Simulation summary

freestanding ($\bar{1}$11)-oriented monoclinic ZrO$_{2}$ (P21/c) thin film with a thickness of 6 cation layers, bare, doped with 1 N for O and 1 F for O per 44 Å² cell, dopants in the outermost cation layer by one-shot HSE06 on r2SCAN+rVV10 orbitals and geometries (remark: the same calculation in r2SCAN+rVV10 missed its lab check) → energy of segregation from the center of the slab (negative if exothermic) -0.691 eV per N
freestanding ($\bar{1}$11)-oriented monoclinic Hf$_{0.5}$Zr$_{0.5}$O$_{2}$ (P21/c) thin film with a thickness of 6 cation layers, Hf and Zr in alternate planes, bare, doped with 1 N for O and 1 F for O per 44 Å² cell, dopants in the outermost cation layer by r2SCAN+rVV10 (remark: this method missed its lab check) → energy of segregation from the center of the slab (negative if exothermic) -0.713 eV per N